Computed values

Crystal	Theory	Remark	Result
gas-phase reaction SiBrCl3 → SiCl3 + Br	CCSD(T)//PBE0-D3(BJ)	-	reaction enthalpy at 298 K 381.8 kJ/mol
TiBr4 + HCl → TiBr3Cl + HBr (gas-phase protonolysis)	ωB97M-V//ωB97X-D3(BJ)	this method missed its lab check on transition metals' reaction enthalpies	reaction enthalpy at 298 K -1.2 kJ/mol; Gibbs energy of reaction at 100 °C and 1 bar -7.1 kJ/mol; Gibbs energy of reaction at 200 °C and 1 bar -8.9 kJ/mol; Gibbs energy of reaction at 300 °C and 1 bar -10.8 kJ/mol; Gibbs energy of reaction at 400 °C and 1 bar -12.7 kJ/mol
gas-phase reaction Hf(CH3)2Cp2 → HfCp2 + C2H6	rev-vdW-DF2//PBE0-D3(BJ)	not checked against measurements; a ground state's spin is unsure	reaction enthalpy at 298 K 211.9 kJ/mol
gas-phase reaction SiI3OCH(CH2N(CH3)2)(CH3) → SiI2OCH(CH2N(CH3)2)(CH3) + I	r2SCAN-D4//PBE0-D3(BJ)	-	reaction enthalpy at 298 K 234.9 kJ/mol
gas-phase addition pathway from MoO2I2 + BH3 to MoH(O)(BH2O)I2	PBE0-D3(BJ)//ωB97X-D3(BJ)	not checked against measurements	reaction enthalpy at 298 K -114.0 kJ/mol
the gas-phase reaction AlMe2Cl + NH3 → AlMeCl(NH2) + CH4	PBE0-D3(BJ)	not checked against measurements	reaction enthalpy at 298 K -90.6 kJ/mol; reaction entropy at 298 K and 1 bar -17 J/(mol K)
gas-phase reaction Ta(NtBu)(NEtMe)3 + NH3 → Ta(NtBu)(NH2)(NEtMe)2 + HNEtMe	PBE0-D3(BJ)	not checked against measurements	reaction enthalpy at 298 K 7.0 kJ/mol; reaction entropy at 298 K and 1 bar 46 J/(mol K)
the gas-phase reaction Al(CH3CH(CH2)CH3)2I → AlI + CH3CH(CH3)CH2CH2CH(CH3)CH3	optB88-vdW//PBE0-D3(BJ)	not checked against measurements	reaction enthalpy at 298 K 82.6 kJ/mol